Relaxed structures from a DFT study of P on Ge's site next to Sb on Ge's site in Ge (Fd-3m)

They can include metastable forms and reference structures, such as a clean host or a free molecule. Learned potentials proposed many of the starting structures, and made any amorphous part.

A periodic cell (Ge254PSb), relaxed in r2SCAN:
256
Lattice="-11.352 11.352 11.352 11.352 -11.352 11.352 11.352 11.352 -11.352" pbc="T T T"
Ge 9.962 12.729 -9.891
Ge 8.516 8.513 -8.508
Ge 11.348 11.298 -8.46
Ge 9.933 9.888 -7.05
Ge 7.115 12.771 -7.115
Ge 8.512 5.675 -5.676
Ge 5.677 8.515 -5.677
Ge 8.516 11.346 -5.675
Ge 5.689 14.187 -5.686
Ge 11.354 8.484 -5.646
Ge 7.094 4.256 -4.256
Ge 12.768 4.255 -4.256
Ge 4.258 7.096 -4.258
Ge 15.596 7.102 -4.264
Ge 7.091 9.936 -4.255
Ge 12.768 9.93 -4.251
Ge 4.264 12.771 -4.263
Ge 9.931 12.77 -4.258
Ge 9.93 7.076 -4.238
Ge 8.513 2.837 -2.837
Ge 5.677 5.677 -2.839
Ge 11.351 5.664 -2.826
Ge 17.008 5.685 -2.847
Ge 2.843 8.523 -2.844
Ge 8.512 8.514 -2.837
Ge 14.185 8.516 -2.834
Ge 5.675 11.352 -2.835
Ge 11.349 11.352 -2.837
Ge 2.842 14.19 -2.843
Ge 4.267 4.255 -1.417
Ge 9.931 4.251 -1.412
Ge 15.602 4.259 -1.421
Ge 7.094 7.095 -1.418
Ge 12.768 7.094 -1.416
Ge 4.258 9.933 -1.416
Ge 9.931 9.933 -1.418
Ge 1.421 12.772 -1.422
Ge 7.095 12.771 -1.419
Ge 4.257 15.608 -1.42
Ge 1.42 18.448 -1.42
Ge 8.514 0 -0.002
Ge 14.191 0.002 -0.002
Ge 5.677 2.83 0.009
Ge 11.352 2.836 0.002
Ge 17.025 2.842 -0.004
Ge 2.814 5.662 -0.028
Ge 8.513 5.675 0.001
Ge 14.187 5.678 0.002
Ge 5.665 8.5 0.003
Ge 11.35 8.515 0.002
Ge 8.508 11.348 0
Ge 2.836 11.351 -0.002
Ge 0.001 14.189 0.002
Ge 5.675 14.189 -0.001
Ge 2.837 17.027 -0.002
Ge 0.008 19.864 0.009
P 0.694 2.143 0.695
Ge 1.427 -1.423 1.428
Ge 12.771 -1.416 1.417
Ge 18.467 -1.399 1.419
Ge 4.26 1.41 1.428
Ge 9.931 1.421 1.417
Ge 15.609 1.422 1.416
Ge 7.093 4.258 1.421
Ge 12.769 4.26 1.422
Ge 4.236 7.074 1.419
Ge 9.932 7.095 1.419
Ge 1.415 9.932 1.416
Ge 7.088 9.926 1.42
Ge -1.422 12.772 1.422
Ge 4.253 12.77 1.417
Ge 9.93 12.769 1.418
Ge 1.416 15.61 1.417
Ge 7.095 15.606 1.417
Ge -1.421 18.448 1.421
Ge 4.259 18.441 1.417
Ge 1.46 4.228 1.461
Ge 8.517 -2.836 2.834
Ge 14.193 -2.833 2.834
Ge 5.685 -0.002 2.841
Ge 11.352 0.007 2.832
Ge 17.032 0.005 2.833
Ge 8.514 2.84 2.838
Ge 14.191 2.84 2.836
Ge -0.029 5.662 2.815
Ge 5.676 5.674 2.844
Ge 11.351 5.681 2.843
Ge 17.019 5.682 2.844
Ge -2.844 8.523 2.844
Ge 2.832 8.51 2.833
Ge 8.516 8.515 2.838
Ge 5.67 11.349 2.834
Ge -0.002 11.351 2.836
Ge -2.843 14.19 2.843
Ge 2.831 14.189 2.832
Ge 8.511 14.188 2.836
Ge -0.003 17.027 2.838
Ge 5.673 17.024 2.834
Ge 2.84 19.856 2.841
Ge 2.891 2.841 2.892
Ge 9.934 -1.408 4.246
Ge 1.418 7.074 4.237
Ge 4.246 15.608 4.246
Ge 12.772 -4.252 4.252
Ge 4.255 -1.418 4.256
Ge 15.613 -1.416 4.255
Ge 1.427 1.41 4.261
Ge 7.1 1.421 4.26
Ge 12.771 1.422 4.254
Ge -1.418 4.255 4.268
Ge 4.301 4.257 4.302
Ge 9.933 4.258 4.258
Ge 15.608 4.254 4.259
Ge -4.259 7.096 4.259
Ge 7.096 7.098 4.254
Ge 12.771 7.102 4.264
Ge -1.417 9.933 4.259
Ge 4.254 9.928 4.255
Ge 9.935 9.931 4.257
Ge -4.264 12.771 4.264
Ge 1.416 12.77 4.254
Ge 7.089 12.769 4.252
Ge -1.421 15.608 4.258
Ge 1.416 18.441 4.26
Ge 5.672 -2.835 5.673
Ge 11.353 -2.82 5.658
Ge 2.84 -0.002 5.686
Ge 8.517 0.004 5.674
Ge 14.193 0.004 5.671
Ge 0.008 2.83 5.678
Ge 5.705 2.836 5.706
Ge 11.353 2.839 5.676
Ge -2.84 5.677 5.678
Ge 2.843 5.674 5.677
Ge 8.514 5.677 5.676
Ge 14.19 5.673 5.676
Ge -5.678 8.515 5.678
Ge 0.002 8.5 5.666
Ge 5.674 8.512 5.675
Ge 11.354 8.524 5.69
Ge 2.834 11.349 5.671
Ge 8.508 11.346 5.667
Ge -2.836 11.352 5.676
Ge -5.687 14.187 5.69
Ge -0.002 14.189 5.676
Ge 5.658 14.188 5.658
Ge 2.833 17.024 5.674
Ge 12.763 -7.074 7.082
Ge 9.908 -4.22 7.059
Ge 7.087 -1.406 7.088
Ge 12.772 -1.414 7.09
Ge 4.259 1.421 7.101
Ge 9.935 1.421 7.096
Ge -4.257 4.256 7.095
Ge 1.42 4.258 7.094
Ge 7.113 4.26 7.114
Ge 12.77 4.257 7.096
Ge -1.419 7.095 7.095
Ge 4.254 7.098 7.097
Ge 9.933 7.096 7.096
Ge 15.606 7.093 7.092
Ge -4.256 9.936 7.092
Ge 1.419 9.926 7.089
Ge 7.093 9.931 7.094
Ge -7.116 12.771 7.116
Ge -1.42 12.771 7.096
Ge 4.251 12.769 7.09
Ge 9.911 12.779 7.082
Ge 7.058 15.633 7.059
Ge 11.345 -5.612 8.45
Ge 8.449 14.196 8.45
Ge 14.166 -8.486 8.528
Ge 8.505 -2.818 8.505
Ge 5.673 0.004 8.518
Ge 11.354 0.003 8.512
Ge -2.838 2.837 8.514
Ge 2.837 2.841 8.515
Ge 8.525 2.839 8.526
Ge -5.677 5.675 8.513
Ge 0 5.675 8.514
Ge 5.675 5.677 8.515
Ge 11.352 5.677 8.515
Ge -8.508 8.513 8.516
Ge -2.838 8.514 8.513
Ge 2.838 8.515 8.517
Ge 8.512 8.512 8.513
Ge -5.676 11.346 8.516
Ge -0.001 11.348 8.509
Ge 5.667 11.346 8.508
Ge 11.323 11.375 8.528
Ge 2.835 14.188 8.512
Ge 7.058 -4.22 9.909
Ge 12.763 -4.243 9.912
Ge 4.246 -1.408 9.934
Ge 9.93 -1.413 9.931
Ge 1.416 1.421 9.932
Ge 7.095 1.421 9.936
Ge -1.413 4.251 9.932
Ge 4.257 4.258 9.934
Ge 9.939 4.258 9.94
Ge -4.239 7.076 9.93
Ge 1.418 7.095 9.933
Ge 7.095 7.096 9.934
Ge -7.051 9.889 9.933
Ge -1.419 9.933 9.932
Ge 4.256 9.931 9.936
Ge 9.934 9.923 9.935
Ge -4.258 12.77 9.932
Ge 1.417 12.769 9.93
Ge 7.081 12.779 9.912
Ge -9.892 12.729 9.963
Sb 10.084 -7.246 10.085
Ge 8.449 -5.612 11.346
Ge 11.347 -2.836 11.348
Ge -8.461 11.298 11.349
Ge 8.527 11.375 11.324
Ge 5.658 -2.82 11.354
Ge 2.831 0.007 11.353
Ge 8.511 0.003 11.354
Ge 0.001 2.836 11.353
Ge 5.675 2.839 11.354
Ge -2.827 5.664 11.352
Ge 2.842 5.681 11.352
Ge 8.514 5.677 11.353
Ge -5.647 8.484 11.354
Ge 0.001 8.515 11.351
Ge 5.689 8.524 11.355
Ge 7.081 -7.074 12.763
Ge 4.251 -4.252 12.773
Ge 9.911 -4.243 12.763
Ge 1.416 -1.416 12.772
Ge 7.089 -1.414 12.773
Ge 4.253 1.422 12.772
Ge 1.421 4.26 12.77
Ge 7.095 4.257 12.771
Ge -1.417 7.094 12.769
Ge 4.264 7.102 12.772
Ge -4.252 9.93 12.769
Ge 8.527 -8.486 14.167
Ge 2.834 -2.833 14.193
Ge -0.002 0.002 14.191
Ge 5.67 0.004 14.193
Ge 2.836 2.84 14.191
Ge 0.002 5.678 14.188
Ge 5.675 5.673 14.19
Ge 4.254 -1.416 15.614
Ge 1.415 1.422 15.61
Ge -1.422 4.259 15.603
Ge 4.258 4.254 15.609
Ge -4.265 7.102 15.597
Ge 7.091 7.093 15.606
Ge 2.832 0.005 17.032
Ge -0.005 2.842 17.026
Ge -2.847 5.685 17.008
Ge 2.843 5.682 17.019
Ge 1.418 -1.399 18.468
